Computed values

1. monoclinic HfO$_2$, As atom occupying a Hf lattice site, spin magnetic moments of 1 and 0 μB in charge states -2 and -3, respectively: HSE06 hybrid DFT (remark: one charge is never the lowest (negative U); the same atoms are lower as another defect; such values missed their lab check) relaxation energy (charge -2, from the geometry of charge -3) 1.25 eV, Huang Rhys factor (charge -2, from the geometry of charge -3) 43, effective phonon energy (charge -2, along the -2/-3 configuration coordinate) 25 meV, relaxation energy (charge -3, from the geometry of charge -2) 1.23 eV, Huang Rhys factor (charge -3, from the geometry of charge -2) 37, effective phonon energy (charge -3, along the -2/-3 configuration coordinate) 28 meV
2. single Ru adatom at a close-packed step of Cu(100): transition-state theory on RPBE with r2SCAN+rVV10's prefactor (remark: the same calculation in r2SCAN+rVV10 missed its lab check on barriers; the adatom is metastable, as it's lower once it enters or rearranges the surface; the prefactor is assumed, and may be tenfold off) rate per path of descending the step by exchange (25 °C) 5.5e+06 s⁻¹, rate per path of descending the step by exchange (100 °C) 8.1e+07 s⁻¹, rate per path of descending the step by exchange (250 °C) 1.8e+09 s⁻¹, rate per path of descending the step by exchange (400 °C) 9.8e+09 s⁻¹
3. a-SiO$_2$ slab with 4.1 surface OH per nm², reaction O-H* + Ru(dmbd)(CO)3 → O-Ru(CO)3(dmbd·H)* (Ru(dmbd)(CO)3 = tricarbonyl(2,3-dimethylbutadiene)ruthenium) at a full inhibitor layer of (dimethylamino)trimethylsilane (bound by SiMe3(NMe2) + H* → SiC3H9* + C2H7N; 2.8 per nm²), less one molecule per cell,, 1.45 nm² surface unit cell: ωB97M-V//r2SCAN+rVV10 (remark: not checked against measurements; one patch of a glass that a learned potential made; the slab has a lower form) transition-state energy (relative to the separated reactants) 1.59 eV, activation barrier (from the adsorbed state) 2.31 eV, reaction energy (from the separated reactants to the adsorbed products) 0.38 eV
4. the Al vacancy on Al/Sc-terminated L12 Al3Sc(211), ideal cut, lowest-energy termination: RPBE + transition-state theory with r2SCAN vibrations (remark: the same calculation in r2SCAN missed its lab check on pure metals' adatoms) log10 of the defect's own diffusion coefficient in cm²/s at 300 °C (along [01-1]) -9.9, log10 of the surface mass-transport diffusivity δD in cm³/s at 100 °C (along [01-1], stoichiometric crystal) -32.0, log10 of the surface mass-transport diffusivity δD in cm³/s at 300 °C (along [01-1], stoichiometric crystal) -23.8, log10 of the surface mass-transport diffusivity δD in cm³/s at 400 °C (along [01-1], stoichiometric crystal) -21.5
5. θ-Al2O3 (C2/m), F on O's site next to a vacancy of O, in its lowest form at each charge: DD-r2SCAN (remark: not checked against measurements) relaxation volume (charge +1, Fermi level at the valence band top) -0.7 Å³, relaxation volume (charge +1, Fermi level at the conduction band bottom) 6.5 Å³, slope of the formation energy with tensile biaxial strain in the (001) plane (charge +1, Fermi level at the valence band top) 45 meV/%, slope of the formation energy with tensile strain under uniaxial stress along [100] (charge +1, Fermi level at the valence band top) -18 meV/%
6. an adlayer of CN on N-terminated ε-TaN(10-11), 1.12 nm² cell: r2SCAN+rVV10//rev-vdW-DF2 (remark: not checked against measurements) mean formation energy per adsorbate (10.7 per nm², against CH4(g), NH3(g) and H2(g)) 2.60 eV
7. Ti adatom on free-standing monolayer SnO: dielectric-dependent range-separated hybrid r2SCAN (remark: a further charge may be stable) most stable charge with Fermi level in mid gap 1 e, highest stable charge 2 e, lowest stable charge 0.00 e
8. amorphous multicomponent oxide with In, Ga and Zn cations in a mole ratio of 3:1:1, Ga atom (bonded to 5 O at 1.86 to 2.05 Å), pristine structure from quench run 2: LAK on r2SCAN geometries (remark: such values missed their lab check; a learned potential made the glass; the sign means little, as η is near 1) quadrupole coupling C_Q of ⁷¹Ga 7.6 MHz
9. reaction Al(CH3CH(CH2)CH3)* → Al* + CH3CH(CH2)CH3* on Al-terminated γ-TiAl(110): rev-vdW-DF2 Al-C distance in the transition state (breaking bond) 2.68 Å, magnitude of the transition state's imaginary frequency (rigid slab) 104 cm-1, net Bader charge on the adsorbate in the transition state -0.90 e, zero-point correction to the forward barrier -0.04 eV
10. one added water molecule (whole or as two hydroxyls) in amorphous InGaZnO4 of low density (4.75 g/cm³), Fermi level at the conduction band minimum, against water vapour: r2SCAN meta-GGA (remark: a learned potential made the glass; not checked against measurements, and a related check on crystals missed; without dispersion) standard deviation over sites beside voids of the formation energy (charge 0, as two hydroxyls) 0.35 eV, standard deviation over sites beside voids of the formation energy (charge 0, as a whole molecule) 0.18 eV
11. aqueous [As(C$_3$H$_2$O$_4$)(OH)$_4$]⁻ ion, trigonal bipyramidal, singlet, ligand bound by 1 carboxyl O; ligand, in any protonation state: malonate: B3LYP-D4/C-PCM with no outer waters highest harmonic wavenumber 3770 cm-1
12. reaction RuCp(CO)* → Ru(Cp)* + CO* on Ru(10-15): r2SCAN+rVV10//rev-vdW-DF2 (remark: this method puts whole depositions too far uphill) reaction energy (each species adsorbed separately) -0.23 eV
13. a-In-Zn-O (cation ratio In:Zn = 1:3), O atom (neighbours Zn at 1.99 Å (which has 3 O), Zn at 2.02 Å (4 O), In at 2.13 Å (6 O), In at 2.30 Å (6 O)), pristine structure from quench run 4: r2SCAN ΔSCF (remark: not checked against measurements; a learned potential made the glass) core-level O 1s binding-energy shift (relative to its element's mean in the defect-free film) 0.39 eV
14. Pt$_3$Ge$_2$ (Cmcm), relaxed using the r2SCAN functional, a the shortest axis and b the longest: DFT (PBEsol) mean Fermi velocity 6.97 ×10⁵ m/s
15. diamond-cubic Ge, Li substitutional, net charge: -1, number of unpaired electrons: 2: r2SCAN + T-matrix (remark: not checked against measurements; leaves out scattering by the defect's spin or reorientation; rough, as its electronic state depends on the k-points; rough, as an atom is too loosely held to be harmonic) resonant phonon-scattering frequency 1.4 THz
16. neutral F atom interacting with a neutral Na atom in vacuum, lowest-energy electronic state found: scalar-relativistic r2SCAN energy of the next electron configuration found above the lowest (0.1 Å apart) 0.71 eV, energy of the next electron configuration found above the lowest (0.125 Å apart) 0.63 eV, energy of the next electron configuration found above the lowest (0.25 Å apart) 0.92 eV, energy of the next electron configuration found above the lowest (0.3 Å apart) 0.68 eV, energy of the next electron configuration found above the lowest (0.35 Å apart) 0.22 eV, energy of the next electron configuration found above the lowest (0.4 Å apart) 0.31 eV
17. SiCl(NH$_2$)$_2$⁻ + NH$_2$ channel of dissociative attachment to SiCl(NH$_2$)$_3$ in the gas phase: PBE0-D3(BJ)//ωB97X-D3(BJ) (remark: not checked against measurements) thermochemical threshold energy at 0 K 3.14 eV
18. a-In-Zn-O (cation ratio In:Zn = 2:1), O atom (neighbours In at 2.01 Å (which has 4 O), In at 2.07 Å (6 O), In at 2.14 Å (5 O)), pristine structure from quench run 2: HSE06 ΔSCF on r2SCAN geometries (remark: not checked against measurements; a learned potential made the glass) core-level O 1s binding-energy shift (relative to its element's mean in the defect-free film) 0.00 eV
19. amorphous multicomponent oxide with In, Ga and Zn cations in a mole ratio of 2:3:1, Ga atom (bonded to 5 O; 3.50 Å from the defect) at an O vacancy (charge +2; the missing O was bonded to 2 Ga and 1 Zn; nearest metals Zn at 1.6 Å, Ga at 2.4 Å, Ga at 2.7 Å, Zn at 3.5 Å and Ga at 3.5 Å): HSE06 on r2SCAN geometries (remark: such values missed their lab check; a learned potential made the glass) quadrupole coupling C_Q of ⁷¹Ga -21.5 MHz
20. β-Si3N4(0001) with 6.0 OH and 6.0 NH per nm², carrying the product of Ru(dmbd)(CO)3 → Ru(dmbd)(CO)2* + CO, H2 adsorbed, 1.50 nm² surface unit cell: ωB97M-V//r2SCAN+rVV10 (remark: not checked against measurements; the slab has a lower form) molecular adsorption energy (negative if bound) -0.09 eV
21. OH-covered bixbyite In$_2$O$_3$(111), bridging OH site density 3.4 per nm², reaction O-H* + HfCl4 → O-HfCl3* + HCl (first ligand exchange), surface cell area 1.78 nm²: r2SCAN+rVV10 (remark: the saddle may be that of another motion) H-Cl distance at the transition state (a bond that the reaction forms) 1.29 Å, Hf-O distance at the transition state (a bond that the reaction forms) 1.88 Å, O-H distance at the transition state (a bond that the reaction breaks) 2.60 Å, Hf-Cl distance at the transition state (a bond that the reaction breaks) 2.96 Å, lower bound on the transition state's imaginary frequency 154 cm-1
22. amorphous multicomponent oxide with In, Ga and Zn cations in a mole ratio of 10:1:1, In atom (neighbours O at 2.10, 2.11, 2.11 and 2.22 Å; H at 1.97 Å; nearest metal In at 3.24 Å; 1.97 Å from the defect) at an O vacancy holding one H (charge -1; as H on metal; the missing O was bonded to 3 In; nearest metals In at 2.1 Å, In at 2.2 Å, In at 2.4 Å, Ga at 2.9 Å and In at 3.5 Å): HSE06 on r2SCAN geometries (remark: such values missed their lab check, which had only other elements; a learned potential made the glass; it may ionize in a larger cell; metals trap two of the electrons, and in HSE06 such forms are almost never as stable as charge +1; includes a lasting rearrangement of the glass; the sign means little, as η is near 1) quadrupole coupling C_Q of ¹¹⁵In 267 MHz, field-gradient asymmetry η 0.94
23. O-vacancy defect near the interface of an amorphous ZrO$_2$ film on amorphous Al$_2$O$_3$, 4.2 Å deep in the a-ZrO$_2$ layer measured from interface 1, bonded to 3 Zr: HSE06 hybrid DFT (remark: one site in one model) net spin moment (charge state 0) 0.00 μB, shortest distance across the vacancy, Zr-Zr (charge state 0) 3.20 Å
24. hydroxylated wz-ZnO(0001) (5.6 μ-OH nm⁻²), reacted EtOH (split into C2H5O (on Zn) and H (on O)), areal coverage of 0.92 per square nanometer: r2SCAN on r2SCAN+rVV10 geometries (remark: the slab has an unscreened polarization field; other products may be lower) shift of the vacuum level by the adsorbate (relative to the adsorbate-free surface) 0.99 eV